crystal	system	functional	remark	0/-1 trap level above the silicon valence band edge [eV]	0/-2 trap level above the silicon valence band edge [eV]
regular Si-Si bond with added NH near the interface of nitrided SiO2 on Si(001)	1.2 Å from interface 1 on the Si side	DFT-r2SCAN	one site in one model; one charge is only metastable; a lower structure may be missing; the same calculation in HSE06 missed its lab check	3.22	1.98